{"compound": "BrHIY", "space_group": "P-3m1, trigonal", "system": "ultrathin sheet, 2 monolayers", "method": "r2SCAN+D3(BJ)", "mean electron mass [m_e]": 1.50}
{"compound": "CdCsF5KRb", "space_group": "Imm2, orthorhombic", "method": "PBEsol", "mean electron mass [m_e]": 0.51}
{"compound": "Sn5PbO8", "space_group": "P-1", "method": "rev-vdW-DF2", "remark": "doubtful", "mean electron mass [m_e]": 0.97}
{"compound": "Al2SeSi", "space_group": "I-42d, tetragonal", "method": "r2SCAN", "mean electron mass [m_e]": 0.36}
{"compound": "Ba2O5PbSr", "space_group": "P-42m, tetragonal", "method": "MS1", "mean electron mass [m_e]": 0.47}
{"compound": "AgCu2InSe4Ti", "space_group": "P-42m, tetragonal", "method": "M06-SX", "mean electron mass [m_e]": 0.78}
{"compound": "CaAg2GeS4", "space_group": "I222", "method": "r2SCAN-L", "mean electron mass [m_e]": 0.28}
{"compound": "BO3Tl", "space_group": "R-3c, rhombohedral", "method": "mBJ", "mean electron mass [m_e]": 0.41}